First-principles data

When LiO8W2Yb (#13) is calculated with r²SCAN, the theoretical least direct gap is 0.96 eV and the theoretical band gap with spin-orbit coupling is 0.80 eV.

When CoLaO6Se (#149) is calculated with r2SCAN+U, the theoretical least direct gap is 2.97 eV.

We ran r2SCAN+rVV10 on Al5Sb3Te3 (#25) and found that its theoretical least direct gap is 1.20 eV and its theoretical band gap with spin-orbit coupling is 1.13 eV.

We ran r2SCAN+rVV10 on In2Mg2Se5 (#164) and found that its theoretical least direct gap is 1.06 eV.

We ran r2SCAN+rVV10 on alpha-BrHfN and found that its theoretical least direct gap is 2.51 eV and its theoretical band gap with spin-orbit coupling is 2.53 eV.

When BNbNi2O6 (#62) is calculated with r2SCAN+U, the theoretical least direct gap is 3.34 eV.

When ordered Ga0.25Al0.75P (#215) is calculated with r²SCAN, the theoretical least direct gap is 1.94 eV.

We ran r²SCAN on O5Sc2Zn2 (#160) and found that its theoretical least direct gap is 3.08 eV.